crystal, space group, case, functional, clamped-ion permittivity ε∞ used for AMSET transport calculations
AuGaTeSe, "Cc, no. 9", -, perturbation theory (r2SCAN), 9.5
CuGa3P2Se2, "Fmm2, no. 42", "temperature: 600, bands: hse06, carriers: holes, doping: 19", perturbation theory (r2SCAN), 9.8
Na2GeO3, "Cmc2_1, no. 36", -, perturbation theory (r2SCAN), 2.6
sulvanite Cu3NbTe4, "P-43m, no. 215", "temperature: 600, bands: hse06, carriers: holes, doping: 19", perturbation theory (r2SCAN), 9.0
wurtzite CdTe, -, -, perturbation theory (r2SCAN), 7.3
ThOTe, "P4/nmm, no. 129", -, perturbation theory (r2SCAN), 9.8
Cu2ZnSiSe3S, "Cm, no. 8", -, perturbation theory (r2SCAN), 7.9
Ag2MgGeS4, "P-42m, no. 111", -, perturbation theory (r2SCAN), 5.8
Ga8As7P, F-43m, -, perturbation theory (r2SCAN), 11.3
AgSbTeO6, "P-31c, no. 163", -, perturbation theory (r2SCAN), 4.0
gallium aluminum nitride Ga3AlN4, "Pm, no. 6", -, perturbation theory (r2SCAN), 5.1
silver zinc indium telluride AgZn2InTe4, "I-4, no. 82", "temperature: 900, bands: hse06, carriers: electrons, doping: 19", perturbation theory (r2SCAN), 8.8
ordered chalcopyrite ZnSnP2, -, -, perturbation theory (r2SCAN), 10.5
half-Heusler HfPdSn, "F-43m, no. 216", -, perturbation theory (r2SCAN), 17.3
2H-CuScO2, -, "temperature: 300, bands: hse06, carriers: holes, doping: 19", perturbation theory (r2SCAN), 5.5
cesium bismuth sulfide CsBi5S8, "C2/m, no. 12", -, perturbation theory (r2SCAN), 9.3
ZnAlSbTe, "R3m, no. 160", -, perturbation theory (r2SCAN), 9.1
strontium phosphide Sr5P8, "C2/m, no. 12", -, perturbation theory (r2SCAN), 7.8
MoTeSe, P-3m1, -, perturbation theory (r2SCAN), 14.4
yttrium copper sulfide YCuS2, "Pnma, no. 62", -, perturbation theory (r2SCAN), 7.1
lithium zinc indium telluride LiZn2InTe4, "I-42m, no. 121", -, perturbation theory (r2SCAN), 7.3
barium tin telluride Ba2SnTe3, "C2/c, no. 15", -, perturbation theory (r2SCAN), 7.7
monoclinic Y2WO6, -, -, perturbation theory (r2SCAN), 4.5
strontium copper thorium selenide Sr2Cu2ThSe5, "C2/m, no. 12", -, perturbation theory (r2SCAN), 7.2
magnesium cadmium oxide Mg5CdO6, "C2/m, no. 12", -, perturbation theory (r2SCAN), 3.4
Mg2TeSe, R3m, -, perturbation theory (r2SCAN), 4.7
CuPt-ordered GaAlAs2, R3m, -, perturbation theory (r2SCAN), 9.7
Sr3SbBr3, "Pm-3m, no. 221", -, perturbation theory (r2SCAN), 4.3
wurtz-stannite AgCd2GaS4, -, -, perturbation theory (r2SCAN), 5.7
defect chalcopyrite HgGa2Te4, "I-4, no. 82", -, perturbation theory (r2SCAN), 10.0
ZnIn2GeN4, I-42m, -, perturbation theory (r2SCAN), 6.9
Zn2TeS, "R3m, no. 160", -, perturbation theory (r2SCAN), 6.8